First-principles data

r2SCAN meta-GGA run on Co4PtNi8 (C2/m), (100) surface, 7.8 Å film finished: net magnetic moment μ = 1.11 μB/atom
PBEsol+U+SOC run on EuPdP (P6₃/mmc) finished: net magnetic moment μ = 2.22 μB/atom
HSE12 run on Ir2CoNi, (100) film, about 7 Å thick, with Fe for the outermost Co (remark: doubtful) finished: net magnetic moment μ = 1.12 μB/atom
r2SCAN meta-GGA run on La2RuAlO6 (R-3), (11-20) surface, 5.5 Å film finished: net magnetic moment μ = 0.30 μB/atom
HSEsol run on Na2UI6 (R-3), sheet, 1 layer finished: net magnetic moment μ = 0.22 μB/atom
HSE06 hybrid DFT run on manganese diantimonide (Pa3̄), (111) surface plane, 7.5 Å film finished: net magnetic moment μ = 1.13 μB/atom
MS-B86bl run on MnPtGe (P6̄m2), (112̄0) surface plane, 4.2 Å film finished: net magnetic moment μ = 1.38 μB/atom
r2SCAN meta-GGA run on TiVCoAl (F4̄3m), (110) surface plane, 10.5 Å film finished: net magnetic moment μ = 0.75 μB/atom
MS-PBEl run on Cs₂LiFeCl₆ (Fm3̄m) (remark: not the ground state) finished: net magnetic moment μ = 0.50 μB/atom
DFT (PBEsol) run on Ir₂Co₅ (R3̄m), (112̄0) surface plane, 5.2 Å film finished: net magnetic moment μ = 1.36 μB/atom
DFT (PBEsol) run on Co4Pt3 (I4/mmm) finished: net magnetic moment μ = 1.12 μB/atom
HSE06 hybrid DFT run on TiMnTe8 (P422) (remark: doubtful: it relaxed to a cell whose proportions differ from the given one's by over 8%) finished: net magnetic moment μ = 0.41 μB/atom
PBEsol+SOC run on LiGdO₂ (Pnma), (001) surface plane, 7.9 Å film finished: net magnetic moment μ = 1.74 μB/atom
DFT (PBEsol) run on U₂BiN₂ (I4/mmm), (101) surface plane, 11.0 Å film finished: net magnetic moment μ = 0.63 μB/atom
r2SCAN+rVV10 run on MnNiV2O7 (C2) (remark: not the ground state) finished: net magnetic moment μ = 0.64 μB/atom
HSE06 hybrid DFT run on Co2CuPtNi3 (P-1) finished: net magnetic moment μ = 0.98 μB/atom
HSE06 hybrid DFT run on TaCo3 (I4/mmm), (100) surface, 7.2 Å film finished: net magnetic moment μ = 1.15 μB/atom
LAK run on NbMoHf2O8 (C222) finished: net magnetic moment μ = 0.25 μB/atom
WC run on MnCr₂WO₈ (Cmmm), (100) surface plane, 9.5 Å film (remark: not the ground state) finished: net magnetic moment μ = 0.75 μB/atom
vdW-DF-C09 run on Ir₃Co (Imm2), (100) surface plane, 4.0 Å film finished: net magnetic moment μ = 0.58 μB/atom
DFT (PBEsol) run on Fe₂Pd₅ (C2/c), (001) surface plane, 7.0 Å film finished: net magnetic moment μ = 1.15 μB/atom
HSE06 hybrid DFT run on FeCoPt₄Ni₂ (I4/mmm), (100) surface plane, 9.5 Å film (remark: doubtful: the cells may be in different spin or electronic states, so their differences needn't come from the stated change) finished: net magnetic moment μ = 1.19 μB/atom
DFT-LDA run on Fe₂PdNi₆, film with its surfaces parallel to the (001) planes, about 7 Å thick (on the ordered crystal's own axes), with Mn for the outermost Ni finished: net magnetic moment μ = 1.80 μB/atom
DFT (PBEsol) run on FeCoRu₂Ga₄ (I4mm) finished: net magnetic moment μ = 0.13 μB/atom